We ran DFT-PBEsol on Zr4In2BO (P-3m1) (at 2 GPa) and found that its volume change is -1.666 %. When Ga₄BiAs₂Sb (Pmm2) is calculated with DFT-PBE, the calculated band gap is 0.00 eV. We ran DFT (LDA) on TaNbCN (P3m1) and found that its DOS within ~0.2 eV of EF is 0.407 states/eV per atom and its average vF is 4.533 10⁵ m/s. We ran PBE+D3(BJ) on NbPtSe4 (P2/m) and found that its formation energy per atom is -0.44 eV atom⁻¹.